Compound & Symmetry & Case & Method & Remark & Result \\
\hline
(100) Pd1 V1 surface & P4/nmm, #129 & film thickness 4.6 Å & DFT-r2SCAN & - & mean density of states in a window of roughly ±0.2 eV centred on E$_F$ 0.617 states/eV per atom \\
(111) Ru3 V1 surface & Pm$\bar{3}$m, #221 & film thickness 13.0 Å & DFT-PBEsol & - & mean density of states in a window of roughly ±0.2 eV centred on E$_F$ 1.085 states/eV per atom \\
Al2 La3 Sn2 & Immm, #71 & - & DFT-PBEsol & - & mean density of states in a window of roughly ±0.2 eV centred on E$_F$ 0.952 states/eV per atom \\
(110) Al1 C1 Nb1 surface & P4/nmm, #129 & film thickness 11.1 Å & BLYP & - & mean density of states in a window of roughly ±0.2 eV centred on E$_F$ 0.477 states/eV per atom \\
Hf2NiCu3Ga2 & P3m1 & (11-20) surface, 6.2 Å film & HSEsol & - & mean density of states in a window of roughly ±0.2 eV centred on E$_F$ 0.548 states/eV per atom \\
(110) Si2 Ta1 Zr3 surface & Fmm2, #42 & film thickness 9.0 Å & DFT-r2SCAN & - & mean density of states in a window of roughly ±0.2 eV centred on E$_F$ 0.772 states/eV per atom \\
(100) La1 Se1 Sn1 surface & I4/mmm, #139 & film thickness 6.3 Å & DFT-PBEsol & - & mean density of states in a window of roughly ±0.2 eV centred on E$_F$ 0.613 states/eV per atom \\
Bi1 Ca2 Pd2 & - & (100)-oriented slab, ~8 Å thick, indexed on the ordered crystal's axes, outermost Ca replaced by Ba & DFT-PBEsol & doubtful & mean density of states in a window of roughly ±0.2 eV centred on E$_F$ 0.411 states/eV per atom \\
Al1 Au1 Ti1 & - & (11$\bar{2}$0)-oriented slab, ~11 Å thick, outermost Al replaced by Sn & DFT-r2SCAN & doubtful & mean density of states in a window of roughly ±0.2 eV centred on E$_F$ 0.630 states/eV per atom; degree of spin polarisation around E$_F$ -2.17 %; maximum local spin moment 0.782 Bohr magnetons \\
Sc5Bi & Cmmm & - & r2SCAN+SOC & - & mean density of states in a window of roughly ±0.2 eV centred on E$_F$ 1.526 states/eV per atom \\
CoCu4Al5 & C2/m & (010) surface, 6.0 Å film & DFT-PBEsol & - & mean density of states in a window of roughly ±0.2 eV centred on E$_F$ 0.494 states/eV per atom \\
(110) Au2 Ir1 Mg3 surface & P4/mmm, #123 & film thickness 6.6 Å & optB86b-vdW & doubtful & mean density of states in a window of roughly ±0.2 eV centred on E$_F$ 0.386 states/eV per atom \\
Nb1 Te6 Zr2 & C2/m, #12 & isolated sheet, 1L & HISS & - & mean density of states in a window of roughly ±0.2 eV centred on E$_F$ 0.350 states/eV per atom \\
Pd2Au6Al & C2/m & (110) surface, 11.6 Å film & HSE12s & - & mean density of states in a window of roughly ±0.2 eV centred on E$_F$ 0.278 states/eV per atom \\
Cu1 Pd2 Zr1 & I4/mmm, #139 & - & DFT-HSE06 & - & mean density of states in a window of roughly ±0.2 eV centred on E$_F$ 0.334 states/eV per atom; average electron speed at the Fermi level 6.151 10⁵ m/s \\
NbMnFeAl & F-43m & (110) surface, 8.3 Å film & DFT-PBEsol & - & mean density of states in a window of roughly ±0.2 eV centred on E$_F$ 0.872 states/eV per atom; degree of spin polarisation around E$_F$ -25.30 %; maximum local spin moment 2.714 Bohr magnetons \\
(100) Ru1 Si3 Sr1 surface & I4mm, #107 & film thickness 4.2 Å & DFT-HSE06 & - & mean density of states in a window of roughly ±0.2 eV centred on E$_F$ 0.534 states/eV per atom \\
(110) Ga3 Ir2 Pd1 surface & P4/mmm, #123 & film thickness 6.2 Å & v2-sregTM & - & mean density of states in a window of roughly ±0.2 eV centred on E$_F$ 0.560 states/eV per atom \\
(11$\bar{2}$0) Ba1 S3 Sc2 surface & P$\bar{3}$m1, #164 & film thickness 7.6 Å & DFT-HSE06 & - & mean density of states in a window of roughly ±0.2 eV centred on E$_F$ 0.449 states/eV per atom \\
(100) Co3 Ta1 surface & I4/mmm, #139 & film thickness 5.4 Å & DFT-PBEsol & - & mean density of states in a window of roughly ±0.2 eV centred on E$_F$ 1.345 states/eV per atom; degree of spin polarisation around E$_F$ -58.18 %; maximum local spin moment 1.496 Bohr magnetons \\
Sc2Zr2N3 & - & (001) film, about 11 Å thick (on the ordered crystal's own axes), with Sn for the outermost Zr & DFT-PBEsol & - & mean density of states in a window of roughly ±0.2 eV centred on E$_F$ 0.365 states/eV per atom \\
(001) ordered Ta$_{0.5}$Nb$_{0.5}$C surface & I4$_1$/amd, #141 & film thickness 6.7 Å & DFT-HSE06 & - & mean density of states in a window of roughly ±0.2 eV centred on E$_F$ 0.266 states/eV per atom \\
Ba1 In3 Sr2 & - & (101)-oriented slab, ~8 Å thick ({310} of the parent cubic lattice) & TASK & - & mean density of states in a window of roughly ±0.2 eV centred on E$_F$ 0.516 states/eV per atom \\
Sn1 Ti2 V1 & P4/mmm, #123 & - & DFT (LDA) & - & mean density of states in a window of roughly ±0.2 eV centred on E$_F$ 0.810 states/eV per atom; average electron speed at the Fermi level 2.972 10⁵ m/s \\
(110) Co1 Ga1 Ru1 V1 surface & P4mm, #99 & film thickness 4.2 Å & DFT-PBEsol & - & mean density of states in a window of roughly ±0.2 eV centred on E$_F$ 0.979 states/eV per atom; maximum local spin moment 0.000 Bohr magnetons \\
HfNbMn2 & P4/mmm & (110) surface, 4.3 Å film & DFT-HSE06 & - & mean density of states in a window of roughly ±0.2 eV centred on E$_F$ 0.721 states/eV per atom; degree of spin polarisation around E$_F$ -18.22 %; maximum local spin moment 3.401 Bohr magnetons \\
(110) Te4 Ti1 surface & P4/mcc, #124 & film thickness 18.2 Å & r2SCAN+SOC & - & mean density of states in a window of roughly ±0.2 eV centred on E$_F$ 0.290 states/eV per atom \\
Pd4 Ru1 Ti3 & P4/mmm, #123 & - & BEEF-vdW & - & mean density of states in a window of roughly ±0.2 eV centred on E$_F$ 0.571 states/eV per atom \\
(100) Ni2 Pt1 Ru1 surface & I$\bar{4}$m2, #119 & film thickness 5.4 Å & DFT-r2SCAN & - & mean density of states in a window of roughly ±0.2 eV centred on E$_F$ 1.558 states/eV per atom \\
(101) Co1 Ni5 surface & P4/mmm, #123 & film thickness 4.8 Å & DFT-r2SCAN & - & mean density of states in a window of roughly ±0.2 eV centred on E$_F$ 0.826 states/eV per atom; degree of spin polarisation around E$_F$ -64.51 %; maximum local spin moment 2.066 Bohr magnetons \\
Ta1 W6 & I4/mmm, #139 & - & DFT (LDA) & - & mean density of states in a window of roughly ±0.2 eV centred on E$_F$ 0.350 states/eV per atom \\
TaWSi4 & P4/mmm & (101) surface, 12.0 Å film & DFT-HSE06 & - & mean density of states in a window of roughly ±0.2 eV centred on E$_F$ 0.325 states/eV per atom \\